First-principles data

When ScPdNS (P4/mmm) is calculated with PBEsol, the K0 is 162 GPa.